{"formula": "an O vacancy near the interface of amorphous ZrO2 on amorphous Al2O3", "case": "1.7 Å into the amorphous ZrO2 from interface 2, at a site bonded to 1 Al + 2 Zr", "xc": "r2SCAN", "remark": "one site in one model; a nearby site is lower; a lower state of another sort isn't counted; includes a wider rearrangement of the stack; the carrier is trapped on other atoms nearby; not converged with the cell's size; a lower structure may be missing; the same calculation in HSE06 missed its lab check", "(+2/+1) charge transition level above the a-ZrO₂ VBM [eV]": 2.61}